Crystal, Symmetry, System, Method, Remark, Static permittivity, experiment
Cs4ClBr3, Pm-3m, -, GGA-PBEsol, -, 6, -
Zn4BeSeTe4, Imm2, under biaxial strain of +0.75% in the (001) plane, r²SCAN, -, 10, -
AlZnIrTi, F-43m, -, GGA-PBEsol, doubtful, 54, -
Rb2SeI4, I4/mmm, on the lattice of K2SeI4, GGA-PBEsol, -, 8, -
ZrZnCu2Se4, I-42m, shear strain of +4.5% between the [001] and [100] directions, GGA-PBEsol, doubtful, 14, -
TiSiN2O, Cc, -, GGA-PBEsol, -, 9, -
PbCs2Cl2At2, I4/mmm, -, GGA-PBEsol, -, 11, -
gallium(III) nitride, R3m, at a pressure of 5 GPa, r²SCAN, -, 10, GaN (P63mc) at ambient pressure: static permittivity 8.9 (300 K)
thortveitite (scandium pyrosilicate), C2/m, under biaxial strain of -1.5% in the (100) plane, GGA-PBEsol, -, 10, -
CdBa2H6, Fm-3m, -, GGA-PBEsol, -, 20, -
SnCdK2S3Se, Cm, -, GGA-PBEsol, -, 9, -
LaCsTeSe, R3m, -, GGA-PBEsol, -, 13, -